Calculated properties

## bare W(110) versus amorphous Si3N4 with 4.3 NH2 and 4.3 NH per nm², initial uptake of HfCl4 after the inhibitor (dimethylamino)trimethylsilane (100 Pa; a layer with a one-molecule gap in each cell wherever it stays), precursor at 10 Pa
transition-state theory on r2SCAN+rVV10 (no better than guessing on published processes) results
remark: this method missed its lab check on sticking probabilities; first steps on ideal surfaces, not a film's selectivity; one patch of a glass that a learned potential made; the slab has a lower form; this approach missed its lab check on selectivity; uptake on Si3N4 may be too high; uptake on W(110) may be too high
log10 of the uptake rate on W(110) over that on Si3N4 (150 °C): 0.0
log10 of the uptake rate on W(110) over that on Si3N4 (250 °C): 0.0
log10 of the uptake rate on W(110) over that on Si3N4 (350 °C): 0.0